{"compound": "YScAlN3", "space_group": "P3m1, no. 156", "method": "LAK", "harmonic mean of the directional hole effective masses [mₑ]": 0.444}
{"compound": "hexagonal Na3Sb", "space_group": "P63/mmc, no. 194", "system": "+2% equibiaxial strain in (0001)", "method": "LDA", "harmonic mean of the directional hole effective masses [mₑ]": 0.179, "strain energy per atom [meV/atom]": 4.117, "direction-averaged in-plane stress σ_ip (positive for tension) [GPa]": 1.200}
{"compound": "MgGeO2", "space_group": "R-3m, no. 166", "system": "in the unit cell of MgGeN2", "method": "PBEsol", "harmonic mean of the directional hole effective masses [mₑ]": 0.515}
{"compound": "trigonal LiNbO3", "experimental value": "shear modulus = 66.2 GPa (trigonal, single crystal, 293 K, Hill average of single-crystal constants, adiabatic, resonance), Young's modulus = 170 GPa, C11 = 202 GPa (single crystal, 298 K), C12 = 54.72 GPa (single crystal, 299 K), C13 = 75 GPa (trigonal, single crystal, 293 K, ultrasonic)", "method": "PBEsol", "harmonic mean of the directional hole effective masses [mₑ]": 1.854, "G_H [GPa]": 66.08, "Young's modulus E in the Hill approximation [GPa]": 166.3, "elastic tensor component C11 [GPa]": 200.4, "elastic tensor component C12 [GPa]": 60.86, "elastic tensor component C13 [GPa]": 69.95}